La2CaGeCl4 (R-3m) was studied in r2SCAN+rVV10, where its theoretical energy band gap equals 0.54 eV.
scheelite-type calcium tungstate was studied in hybrid DFT (HSE06), where its theoretical energy band gap equals 5.71 eV.